Task: estimate the DFT (r2SCAN) result for Ir2Ga3 (P-3m1, trigonal).
Answer: enthalpy of formation -0.42 eV/atom

Task: estimate the r2SCAN shifted to the HSE06 gap result for SrLa2ZnO5 (I4/mcm).
Answer: refractive index n (λ → ∞) 2.01, electronic part of the relative permittivity (εel) 4.04, refractive index at a wavelength of 589 nm 2.05, optical birefringence (λ → ∞) 0.028, birefringence at 589 nm 0.030 and Abbe number (νd) 38